DFT results

1. a-InGaO (In:Ga = 1:1), metal with a share of the trapped electrons at interstitial H (charge -1; with two electrons trapped on metals): LAK ΔSCF on r2SCAN geometries (remark: not checked against measurements; a learned potential made the glass; without the cell's charged background, about 0.2 eV higher per unit of positive charge; some sites may ionize in a larger cell; most sites include a lasting rearrangement of the glass; most sites are probably less stable than at charge +1) Ga 2p core-level shift (CLS) averaged over 11 Ga sites and referenced to the mean Ga binding energy in the defect-free film -0.65 eV, Ga 2p BE shift vs. the defect-free film's Ga mean (lowest of 11 Ga sites) -1.29 eV, Ga 2p binding energy minus its mean over Ga atoms in the defect-free film, highest of 11 sites where the atom in question is Ga -0.23 eV
2. a-InGaO (In:Ga = 2:1), Ga atom (with a share of the trapped electrons; neighbours O at 1.84, 1.86 and 1.94 Å; nearest metal In at 2.58 Å; 1.94 Å from the defect) at an O vacancy holding one H (charge -1; as H on metal; the missing O was bonded to 2 In and 2 Ga; nearest metals In at 1.9 Å, Ga at 1.9 Å, Ga at 2.1 Å, In at 2.6 Å and Ga at 3.5 Å): r2SCAN ΔSCF (remark: not checked against measurements; a learned potential made the glass; metals trap two of the electrons, and in HSE06 such forms are almost never as stable as charge +1; without the cell's charged background, about 0.2 eV higher per unit of positive charge) Ga 2p XPS binding energy shift vs. the mean over Ga atoms in the defect-free film -0.30 eV